Calculated properties

When ordered In<sub>0.5</sub>Ga<sub>1.5</sub>Ge<sub>2</sub>O<sub>7</sub> in R-3m, No. 166 is calculated with PBEsol (remark: doubtful), the mean electronic relative permittivity is 4.978 and the long-wavelength refractive index (mean over directions) is 2.231.
When In4P3Sb in Pmm2 is calculated with HSE06, the transverse speed of sound in a polycrystal is 2.514 km/s and the elastic Debye temperature is 275.3 K.
We ran r2SCAN on ordered GaAs<sub>0.8</sub>Sb<sub>0.2</sub> in R3m, No. 160 (at 6 GPa) and found that its change in volume is -7.264 %.
We ran PET-MAD-S 1.6 (machine-learned potential) on ordered GaP<sub>0.2</sub>As<sub>0.8</sub> in I-4m2, No. 119 (-1.6% biaxial strain in the (001) plane) (remark: without LO-TO splitting) and found that its highest zone-center phonon frequency is 357 cm⁻¹.